Calculated properties

Crystal	System	Functional	Remark	Result
amorphous InGaZnO4	O atom (bonded to 2 Ga and 1 Zn; to 1 Ga and 3 Zn without the defect; 2.66 Å from the defect) at interstitial H (charge -1; as H on metal; nearest metals Ga at 1.6 Å, Zn at 1.7 Å, In at 2.9 Å, Zn at 3.0 Å and Zn at 3.5 Å)	r²SCAN	such values missed their lab check; a learned potential made the glass; usually not the lowest form at this charge; includes a lasting rearrangement of the glass	¹⁷O C_Q 5.57 MHz; η$_Q$ 0.23
RhCl(CO)$_2$* → RhCl(CO)* + CO* on Si-terminated RhSi(011) (MnP-type, b < a < c)	-	optB88-vdW//rev-vdW-DF2	the same calculation in rev-vdW-DF2 missed its lab check; it probably has a faster way to split; DFT didn't follow the whole path	E$_{TS}$ − E$_{IS}$, with the adsorbed reactant as initial state 0.41 eV; transition-state energy referenced to the vapour-phase reactant -3.05 eV
aqueous oxidation of the Si-Sb bond of SiH2(OH)-SbH2 (a cluster model of antimony-doped silicon) by peracetic acid	3 further explicit waters, etchant at 1 mol/L, multistep oxidation	ωB97M-V/SMD//B3LYP-D4	this method missed its lab check; B3LYP-D4 and ωB97M-V disagree, so the saddle may be misplaced	gas-phase electronic contribution to the activation free energy at 25 °C 29.6 kJ/mol; continuum solvation contribution to the Gibbs energy of activation at 25 °C 12.2 kJ/mol; zero-point vibrational energy (ZPVE) contribution to the Gibbs energy of activation at 25 °C -0.2 kJ/mol; thermal enthalpy contribution to the Gibbs free energy of activation at 25 °C 2.3 kJ/mol; activation entropy term −TΔS‡ at 25 °C 47.2 kJ/mol
gaseous OsH2	name: osmium dihydride	ωB97X-D3(BJ)	-	zero-point energy 0.321 eV